Simulation summary

compound & space group & case & functional & remark & result \\
\hline
Fe$_2$Rh$_5$Pt & I4/mmm & under biaxial strain of +3% in the (001) plane & BLYP+SOC & - & N(E) within ~0.2 eV of E$_F$ 0.992 states/eV per atom; largest atomic spin magnetic moment 3.049 μB; max. abs. orbital moment on a single atom 0.064 μB \\
CaYPd$_4$Si$_2$P$_2$ & P4mm & uniaxial strain ∥ [110]: +3% & DFT (LDA) & - & N(E) within ~0.2 eV of E$_F$ 0.404 states/eV per atom; strain energy per atom 4.330 meV per atom; uniaxial stress σ (positive in tension) 2.619 GPa \\
LaW$_2$Si$_2$C & P4/mmm & - & vdW-DF-cx & - & N(E) within ~0.2 eV of E$_F$ 0.428 states/eV per atom \\
Zr$_3$TiC$_2$Sn$_2$ & P3m1 & uniaxial strain ∥ [11$\bar{2}$0]: +3.6% & DFT-HSE06 & - & N(E) within ~0.2 eV of E$_F$ 0.323 states/eV per atom; strain energy per atom 15.64 meV per atom; uniaxial stress σ (positive in tension) 7.964 GPa \\
MgGa$_6$Al & P4/mmm & under 2.5 GPa pressure & DFT-PBEsol & - & N(E) within ~0.2 eV of E$_F$ 0.366 states/eV per atom \\
Ce$_2$Cu$_2$Cd & Immm & - & DFT-PBEsol & doubtful & N(E) within ~0.2 eV of E$_F$ 2.522 states/eV per atom \\
GdAu$_2$Li & Fm$\bar{3}$m & - & DFT-PBEsol & - & N(E) within ~0.2 eV of E$_F$ 0.680 states/eV per atom; avg. Fermi velocity v$_F$ 5.691 10⁵ m/s; near-E$_F$ spin polarization -12.16 %; elastic stiffness constant C$_{11}$ 90.52 GPa; elastic stiffness constant C$_{12}$ 70.32 GPa; elastic stiffness constant C$_{44}$ -8.27 GPa \\
IrSnSe4 & P2/m & - & BEEF-vdW & - & N(E) within ~0.2 eV of E$_F$ 0.482 states/eV per atom \\
TaCo5 & C2/m & - & DFT-PBEsol & - & N(E) within ~0.2 eV of E$_F$ 1.148 states/eV per atom; near-E$_F$ spin polarization -46.38 %; Voigt–Reuss–Hill shear modulus 105.0 GPa; polycrystalline Young's modulus (Hill) 274.9 GPa; largest atomic spin magnetic moment 1.319 μB; ν (Hill average) 0.309 \\
HfTiCSi & Pm & under biaxial strain of +3% in the (100) plane, other dimensions fixed & DFT-PBEsol & - & N(E) within ~0.2 eV of E$_F$ 0.413 states/eV per atom; strain energy per atom 27.53 meV per atom; average in-plane normal stress (+ tensile, − compressive) 9.961 GPa \\
HfNiGa & P$\bar{6}$2m & under biaxial strain of +1.5% in the (0001) plane & rev-vdW-DF2 & - & N(E) within ~0.2 eV of E$_F$ 0.365 states/eV per atom \\
Ag$_7$Ga & Pmmm & - & DFT-r2SCAN & - & N(E) within ~0.2 eV of E$_F$ 0.269 states/eV per atom \\
Sr2Pd3ZnGe4 & P-4m2 & +1% uniaxial strain along [001] & DFT-r2SCAN & - & N(E) within ~0.2 eV of E$_F$ 0.430 states/eV per atom; strain energy per atom 0.526 meV per atom; uniaxial stress σ (positive in tension) 0.669 GPa \\
BaLaFe$_2$O$_6$ & P4/mmm & - & DFT-HSE06 & - & N(E) within ~0.2 eV of E$_F$ 0.059 states/eV per atom; near-E$_F$ spin polarization 100 %; largest atomic spin magnetic moment 3.995 μB \\
La$_4$O$_3$ & I4/mmm & under biaxial strain of +1% in the (001) plane & TPSS & - & N(E) within ~0.2 eV of E$_F$ 0.725 states/eV per atom \\
V3Mo2 & R-3m & - & BEEF-vdW & - & N(E) within ~0.2 eV of E$_F$ 0.929 states/eV per atom \\
B19 TiPd & - & uniaxial strain ∥ [100]: -1.2% & DFT-r2SCAN & - & N(E) within ~0.2 eV of E$_F$ 1.031 states/eV per atom; avg. Fermi velocity v$_F$ 3.201 10⁵ m/s; strain energy per atom 0.873 meV per atom; uniaxial stress σ (positive in tension) -1.978 GPa \\
PtSi$_2$ & Pnnm & - & TPSS & - & N(E) within ~0.2 eV of E$_F$ 0.325 states/eV per atom \\
Ti$_3$Co$_2$Au$_3$ & P$\bar{6}$2m & +2.25% shear, axes [11$\bar{2}$0] and [0001] & DFT-r2SCAN & - & N(E) within ~0.2 eV of E$_F$ 0.692 states/eV per atom; strain energy per atom 1.425 meV per atom; shearing stress 1.365 GPa \\
Ta$_3$Co$_2$Cu & P4/mmm & - & DFT-PBEsol & - & N(E) within ~0.2 eV of E$_F$ 0.966 states/eV per atom; Voigt–Reuss–Hill shear modulus 63.35 GPa; polycrystalline Young's modulus (Hill) 173.7 GPa; elastic stiffness constant C$_{11}$ 323.1 GPa; elastic stiffness constant C$_{12}$ 163.1 GPa; elastic stiffness constant C$_{13}$ 184.8 GPa \\
Sr$_2$Co$_2$CP$_2$ & C2/m & - & DFT-PBEsol & - & N(E) within ~0.2 eV of E$_F$ 0.625 states/eV per atom \\
Nb$_3$Co$_2$NiSi$_3$ & P3m1 & - & optB88-vdW & - & N(E) within ~0.2 eV of E$_F$ 0.432 states/eV per atom \\
Hf$_2$VCr$_2$N$_5$ & R3m & - & DFT-r2SCAN & doubtful & N(E) within ~0.2 eV of E$_F$ 0.318 states/eV per atom; near-E$_F$ spin polarization -83.99 % \\
Ni$_2$CuAl & Pmmn & - & mBEEF & - & N(E) within ~0.2 eV of E$_F$ 0.404 states/eV per atom \\